According to r2SCAN-D4/SMD//B3LYP-D4 with no outer waters, the aqueous conversion of [Cu(C3H6NO2)(H2O)] (T-shaped, singlet, ligand bound by 1 amine N and 1 carboxyl O) to [Cu(C3H6NO2)(H2O)2] (T-shaped, singlet, ligand bound by 1 amine N) (balanced by liquid water; ligand, in any protonation state: β-alaninate) (remark: not checked against measurements) has a standard Gibbs energy change (ΔG°, 25 °C) of 10.1 kJ mol⁻¹.

According to DD-r2SCAN, the point defect F_i in monoclinic indium gallium zinc oxide (P2/m) (cation-ordered structure, total magnetic moment 3 μB for q = +2 and 2 μB for q = +1, metastable configuration at q = +1) (remark: the same atoms are lower as another defect; from an extrapolated curve; such values missed their lab check) has a relaxation energy in charge state +2, from the equilibrium geometry of charge state +1 of 1.09 eV and a Huang–Rhys factor for lattice relaxation after the charge-state change +1 → +2, evaluated in charge state +2 of 39.

At the RPBE on rescaled r2SCAN geometries level, a free-standing 1.34 nm thick (110) film of Mo (Im-3m) (6 atomic layers, 300 K, current along [1-1-1]) (remark: not checked against measurements) shows a ballistic Landauer conductance per width of 23.4 G₀/nm, a G_ballistic/A of 1.35 ×10¹⁵ S/m², a bulk-normalized ballistic conductance per area of 1.10 and a conductivity relative to bulk at the same constant relaxation time of 0.915.

At the B2GP-PLYP-D3(BJ)//ωB97X-D3(BJ) level, the gas-phase dissociative ionization e⁻ + MoO2(OMe) → MoO(OMe) + O⁺ + 2 e⁻ (remark: not checked against measurements) shows a 0 K thermochemical limit for the reaction of 20.19 eV.

At the harmonic transition-state theory on r2SCAN+rVV10//rev-vdW-DF2 level, the reaction CH2CHCH2* → CH2CCH2* + H* on Ir(211) (remark: the same calculation in rev-vdW-DF2 missed its lab check on barriers) shows a decadic logarithm of the forward rate coefficient in s⁻¹ at 200 °C of 6.1, a decadic logarithm of the forward rate coefficient in s⁻¹ at 300 °C of 7.2, a decadic logarithm of the forward rate coefficient in s⁻¹ at 400 °C of 8.0 and a log10 of the site-normalized backward rate constant in s⁻¹ at unit coverages, 300 °C of 7.6.

According to transition-state theory on HSE06-D3(BJ)//r2SCAN+rVV10, the reaction N-H* + Mo(C6H6)2 → N-Mo(C6H6)(C6H6·H)* on amorphous Si3N4, surface groups: 4.3 NH2/nm² + 4.3 NH/nm² (1.16 nm² supercell, gas pressure 10 Pa) (remark: r2SCAN+rVV10 missed its lab check on sticking probabilities; a lower path may exist; an approximate top, which may be no true saddle; its edge-sharing tetrahedra may be unusually reactive; one patch of a glass that a learned potential made; the slab has a lower form) has a log10 of the first-order rate constant for reaction of the adsorbed species, in s⁻¹, at 250 °C of -6.0.

According to transition-state theory on r2SCAN+rVV10, the reaction O-H* + Ru(EtCp)2 → O-Ru(EtCp)* + EtCpH (Ru(EtCp)2 = bis(ethylcyclopentadienyl)ruthenium) at a full inhibitor layer of trimethoxy(propyl)silane (bound by Si(nPr)(OMe)3 + H* → SiC5H13O2* + CH4O; 1.6 per nm²) on a-Ta2O5 (4.7 OH/nm²) (1.27 nm² supercell, gas pressure 10 Pa) (remark: not checked against measurements; one patch of a glass that a learned potential made; the separated products may be too high; the slab has a lower form; with estimated vibrations) has an Arrhenius desorption energy E_des of the gaseous product, T = 250 °C of 0.77 eV, a log10(ν_des / s⁻¹) of the gaseous product at 250 °C of 19.6 and a log10 k_des (k_des in s⁻¹) for the gaseous product at 250 °C of 12.2.

According to HSE06 (relaxed in HSE06), interstitial O in amorphous In-Ga-Zn oxide (In:Ga:Zn = 1:1:2) (at a site where it rests at charge 0 as a peroxide ion, with O bonded to Ga at 1.97 Å, Ga at 2.05 Å, and O bonded to Ga at 1.92 Å, Zn at 1.95 Å) (remark: a learned potential made the glass; not checked against measurements, and a related check on crystals missed; one site in one model; includes a lasting rearrangement of the glass) has an effective electron–electron correlation energy U of -0.84 eV.

According to rev-vdW-DF2, CH3N(CH2)CH2CH(CH3)O* + O* → CH3N(CH)CH2CH(CH3)O* + OH* on Ni(111) (remark: this method missed its lab check) has a reaction barrier referenced to the separately adsorbed reactants of 1.26 eV.

At the rev-vdW-DF2 level, the reaction NiCp2* + H* → Ni(Cp)* + CpH* on Ni-terminated δ-Ni2Si(100) (axes b < a < c) (remark: this method puts whole depositions too far uphill) shows a reaction energy for separately adsorbed reactants and products of -2.84 eV.

At the scalar-relativistic r2SCAN level, the bromine–palladium neutral-atom pair in isolation (spin-polarized (unrestricted), lowest state found) shows a total spin squared ⟨S²⟩ at an interatomic distance of 1.3 Å of 0.75, a total spin squared ⟨S²⟩ at an interatomic distance of 1.4 Å of 0.75, a total spin squared ⟨S²⟩ at an interatomic distance of 1.5 Å of 0.75, a total spin squared ⟨S²⟩ at an interatomic distance of 1.6 Å of 0.75, a total spin squared ⟨S²⟩ at an interatomic distance of 1.8 Å of 0.76 and a total spin squared ⟨S²⟩ at an interatomic distance of 2 Å of 0.76.

According to DFT-PBEsol, a random distribution of Si on the Rh sublattice of cubic rhodium monosilicide (P213) (concentration 12% on the rhodium sublattice, 6.2 per 100 sites overall) (remark: the lattice partly rebuilt itself on relaxing; a cell changed shape, which a film might not allow; not fully relaxed) has an rms displacement u_rms of atoms from their lattice sites of 0.32 Å and a largest principal strain against the perfect crystal at equal volume (in any cell, uncertain by up to 2 points) of 4.2 %.

At the B2GP-PLYP-D3(BJ)//ωB97X-D3(BJ) level, dissociative electron attachment to gas-phase GeF3 yielding F⁻ and GeF2 (remark: not checked against measurements) shows a 0 K thermochemical limit for the reaction of -0.50 eV.

At the rev-vdW-DF2//r2SCAN+rVV10 level, the reaction [C5H7O2]* + Hf(OtBu)4 → OtBu* + [C5H7O2]Hf(OtBu)3* (Hf(OtBu)4 = tetrakis(tert-butoxo)hafnium) at a full inhibitor layer of acetylacetone (enol) (bound by Hacac + OH* → C5H7O2* + H2O; 3.3 per nm²), less one molecule per cell, on amorphous HfO2 with 6.7 OH per nm² (1.19 nm² cell) (remark: not checked against measurements; an unconfirmed saddle; crowded by its periodic images; one patch of a glass that a learned potential made) shows an activation barrier from the adsorbed state of 1.93 eV.

At the LAK on r2SCAN geometries level, a Zn atom (bonded to 4 O; to 3 O without the defect; 2.22 Å from the defect) at an O vacancy (charge +2; the missing O was bonded to 1 In and 2 Zn; nearest metals Zn at 2.2 Å, Zn at 2.3 Å, In at 2.4 Å, Zn at 3.1 Å and In at 3.1 Å) in amorphous oxide with a metal composition of In:Ga:Zn = 2:1:3 (remark: such values missed their lab check; a learned potential made the glass; the sign means little, as η is near 1) shows a zinc-67 quadrupolar coupling C_Q of 27.1 MHz.

At the r2SCAN+rVV10 level, the reaction SiH3* + H* → SiH2* + H2(g) (elimination from an adsorbed fragment; the group's H leaves with the other site's H) at an atom of a step's edge and the lower terrace's nearest (Si-SiH3 and C-H) on 4H-polytype SiC, (000-1) surface with bilayer steps, remaining dangling bonds terminated by H (2.62 nm² simulation cell) shows a zero-point correction to the activation barrier of -0.11 eV and a zero-point correction to ΔE_rxn, to the separated products of -0.20 eV.

At the r2SCAN+rVV10 level, a t-Hf0.5Zr0.5O2 (001) slab in vacuum (P42/nmc, 6 cation layers) (uncapped, strained -3% along both in-plane axes, Hf and Zr each occupying every other cation plane, face indexed on a 3.6 × 3.6 × 5.2 Å lattice) (remark: not checked against measurements) shows a distance between cation planes 1 and 2, counting inward from the surface (average of top and bottom faces) of 2.684 Å, a distance between cation planes 2 and 3, counting inward from the surface (average of top and bottom faces) of 2.653 Å and a distance between cation planes 3 and 4, counting inward from the surface (average of top and bottom faces) of 2.645 Å.

According to transition-state theory on r2SCAN-D4//PBE0-D3(BJ), the gas-phase reaction Zr(OtBu)4 → Zr(OH)(OtBu)3 + Me2C=CH2 (remark: not checked against measurements) has a base-10 logarithm of the high-pressure limiting rate constant (in s⁻¹) at 200 °C of -12.7, a base-10 logarithm of the high-pressure limiting rate constant (in s⁻¹) at 300 °C of -8.3 and a base-10 logarithm of the high-pressure limiting rate constant (in s⁻¹) at 400 °C of -5.1.

At the PBEsol + transition-state theory with r2SCAN vibrations level, PdSi (Pnma) (0.2 at.% excess Si) (remark: the same calculation in r2SCAN missed its lab check on diffusion in compounds; a lower path may exist) shows a local Arrhenius slope −k_B ∂ln D/∂(1/T) at 300 °C for net-transport, non-tracer D of whole formula units along c of 2.32 eV, a log10[D_f.u. (cm² s⁻¹)] for net mass transport, not tracer diffusion, at 100 °C, ∥ c of -34.9, a log10[D_f.u. (cm² s⁻¹)] for net mass transport, not tracer diffusion, at 300 °C, ∥ c of -23.4 and a log10[D_f.u. (cm² s⁻¹)] for net mass transport, not tracer diffusion, at 400 °C, ∥ c of -20.4.

At the rev-vdW-DF2//r2SCAN+rVV10 level, the reaction AlCl2* + F* + HCl(g) → AlCl3* + HF(g) at a top Al atom (originally bonded to 3 N and 3 F) on AlN(0001), with three F for every four top Al atoms (in-plane supercell area: 1.33 nm2) (remark: not checked against measurements; the polar slab has an unscreened field) shows a ligand uptake energy (negative = exothermic) of 0.02 eV.

According to transition-state theory on rev-vdW-DF2//r2SCAN+rVV10, the reaction O-H* + AsH3 → O-AsH2* + H2 on amorphous SiO2 with 4.1 OH per nm² (1.45 nm² cell, gas at 10 Pa) (remark: this method missed its lab check on sticking probabilities; one patch of a glass that a learned potential made; the slab has a lower form; with estimated vibrations) has a base-10 logarithm of the per-site net rate in s⁻¹ at 150 °C, assuming no competing reactions of -24.2, a base-10 logarithm of the per-site net rate in s⁻¹ at 250 °C, assuming no competing reactions of -19.3, a base-10 logarithm of the per-site net rate in s⁻¹ at 350 °C, assuming no competing reactions of -15.9 and a base-10 logarithm of the per-site net rate in s⁻¹ at 450 °C, assuming no competing reactions of -13.5.

At the r2SCAN+rVV10//rev-vdW-DF2 level, SiH3OC(CH3)(CHC(CH3)(O)) adsorbed on Ni/Si-terminated NiSi(111) (remark: the same calculation in rev-vdW-DF2 missed its lab check; a lower, chelated state may have been missed) shows an E_ads (negative if bound) of -2.37 eV and an E_f (vs. CH4(g), H2O(g), SiH4(g), H2(g)) of 3.46 eV.

At the transition-state theory with Eckart tunneling on PBE0-D3(BJ)//ωB97X-D3(BJ) level, the gas-phase abstraction Pt(MeCp)(CH3)3 + CH3 → Pt(MeCp)(CH2)(CH3)2 + CH4 (remark: not checked against measurements) shows a log₁₀ of the second-order rate constant (cm³ molecule⁻¹ s⁻¹) in the infinite-pressure limit at 100 °C of -17.4, a log₁₀ of the second-order rate constant (cm³ molecule⁻¹ s⁻¹) in the infinite-pressure limit at 200 °C of -16.7, a log₁₀ of the second-order rate constant (cm³ molecule⁻¹ s⁻¹) in the infinite-pressure limit at 300 °C of -16.2 and a log₁₀ of the second-order rate constant (cm³ molecule⁻¹ s⁻¹) in the infinite-pressure limit at 400 °C of -15.8.

According to rev-vdW-DF2, the reaction cyclo[CH(Si)CHCHCHCH]* → (Cp)* + Si* on Sc/Si-terminated ScSi(010) (axes c < a < b) (remark: the saddle has no imaginary mode on a rigid slab) has a stretched Si-C bond length in the TS geometry (bond breaking) of 2.04 Å, a Bader charge on the adsorbate in the transition state (net) of -1.24 e and a ΔZPE‡ (forward) of -0.04 eV.